First-principles data

Within r²SCAN+rVV10, the band of the rock of GeH3 bonded to Ge (2 modes per cell) at the reacting site after the step GeH4(g) → GeH3* + H* (at the two atoms of one dimer (bare Ge and bare Ge)) on otherwise H-covered Si(001)-2×1 (2.4 nm² cell) (remark: not checked against measurements; this method's intensities are noisy on Si and Ge, and weak ones by twofold or more; the product may have lower forms) is found to have an infrared intensity (per cell, field normal to the surface) of 1.5 km/mol.